DFT (r2SCAN) run on C4 N1 Ti8 [R-3m] finished: formation energy = -1.02 eV/atom
r2SCAN+rVV10 run on C₁₂H₁₆N₂O₄ [P-1] finished: formation energy = -0.21 eV/atom
DFT (r2SCAN) run on Ge6 Mg1 Mn6 [Immm] finished: formation energy = -0.13 eV/atom
r2SCAN+rVV10 run on Na2LiAsBr6 [R3] finished: formation energy = -1.22 eV/atom
DFT (r2SCAN) run on Ge5 Ru3 Sm2 [Ibam] finished: formation energy = -0.69 eV/atom
DFT (r2SCAN) run on Ra2SrRuO6 [Fm-3m] finished: formation energy = -2.30 eV/atom
r2SCAN+U run on Rb3Mn2SnF9 [P-3m1] finished: formation energy = -2.87 eV/atom
DFT (r2SCAN) run on Y3Ag [Immm] finished: formation energy = -0.10 eV/atom
r2SCAN+rVV10 run on Na4CP2O7·2H2O [P-4] finished: formation energy = -1.78 eV/atom
r2SCAN+rVV10 run on Po4 U1 Yb1 [Imm2] finished: formation energy = -0.85 eV/atom
r2SCAN+rVV10 run on C₂₀H₁₈I₄N₄O₂ [P-1] finished: formation energy = 0.03 eV/atom
r2SCAN+rVV10 run on Ag5 Au1 Cl12 [P-1] finished: formation energy = -0.56 eV/atom
DFT (r2SCAN) run on As3 Ni4 Sb1 Y2 [P-4m2] finished: formation energy = -0.75 eV/atom
DFT (r2SCAN) run on IrInGa2 [Cmcm] finished: formation energy = -0.35 eV/atom
DFT (r2SCAN) run on Li2 Na2 Pa1 Se4 [C2/m] finished: formation energy = -1.49 eV/atom
DFT (r2SCAN) run on Pr3 Pt2 [R-3] finished: formation energy = -0.99 eV/atom
DFT (r2SCAN) run on Al4 Nb1 Pd5 [P4/mmm] finished: formation energy = -0.77 eV/atom
DFT (r2SCAN) run on Ce2 Cl1 H2 P1 [P-3m1] finished: formation energy = -1.48 eV/atom
DFT (r2SCAN) run on Au6 Mg5 [Immm] finished: formation energy = -0.52 eV/atom
r2SCAN+rVV10 run on C14H8CdN4O4 [P21/c] finished: formation energy = -0.25 eV/atom
r2SCAN+rVV10 run on Mg1 Pu2 Rb2 S6 [C2/m] finished: formation energy = -1.71 eV/atom
r2SCAN+rVV10 run on Br1 F2 Hg1 Tl1 [P2₁/m] finished: formation energy = -1.42 eV/atom
DFT (r2SCAN) run on SrCeTcN4 [P21/m] finished: formation energy = -0.95 eV/atom
DFT (r2SCAN) run on Ce1 K2 Na2 O4 [C2/m] finished: formation energy = -2.21 eV/atom
DFT (r2SCAN) run on Hf4 Ir5 Y1 [P4/mmm] finished: formation energy = -0.96 eV/atom
DFT (r2SCAN) run on C1 Hg1 Nb1 Zr1 [P-3m1] finished: formation energy = -0.55 eV/atom
DFT (r2SCAN) run on Fe1 Pt1 W2 [I4/mmm] finished: formation energy = 0.00 eV/atom
r2SCAN+rVV10 run on RbBaPaSe4 [I4mm] finished: formation energy = -1.79 eV/atom
r2SCAN+rVV10 run on C₉H₅ClFNO₂S [P2₁/c] finished: formation energy = -0.25 eV/atom
r2SCAN+rVV10 run on Fr1 Hg1 Po1 [Immm] finished: formation energy = -0.63 eV/atom
r2SCAN+rVV10 run on Au2 Ba1 Sb2 Sr1 [P-3m1] finished: formation energy = -1.03 eV/atom
DFT (r2SCAN) run on La1 Pt4 Sn2 [I4/mcm] finished: formation energy = -0.77 eV/atom